Computed values

compound, space group, theory, calculated minimum vertical band gap [eV]
AuAlSiSe4, I-4, DFT (r2SCAN), 2.006